Sb2Se2Te (R3m), Fe_Sb center (next to 3 Se and 3 Te), 1-in-14 replacement by DFT-LDA (remark: doubtful: the moment doesn't fit the electron count, so bands are partly filled on this k-mesh) => computed E_LUMO − E_HOMO 0.000 eV
AsGaInSb (P3m1), Zn_Ga center, 1-in-9 replacement by GGA-PBEsol => computed E_LUMO − E_HOMO 0.000 eV
LaAuS2 (Pmma), neutral S interstitial, 32-atom cell by GGA-PBEsol => computed E_LUMO − E_HOMO 0.000 eV
CrSe4Te2W2 (P3m1), V_Cr^0 center, cell size N_atoms = 36 by rVV10 (remark: doubtful: the moment doesn't fit the electron count, so bands are partly filled on this k-mesh) => computed E_LUMO − E_HOMO 0.000 eV
Ga4B4P5TeSb2 (P1), close pair by HSE => computed E_LUMO − E_HOMO 0.000 eV
AgIn3As2S2 (P-4m2), Se substituting for As, 1 in 8 by r2SCAN+rVV10 => computed E_LUMO − E_HOMO 0.000 eV
C2LaRh (P4_1), V_Rh^0 center, cell size N_atoms = 32 by HSE => computed E_LUMO − E_HOMO 0.000 eV
As4Ga4InN (Cm), In_Ga^0 center (site 3 of 4), cell size N_atoms = 30 by HSE => computed E_LUMO − E_HOMO 0.155 eV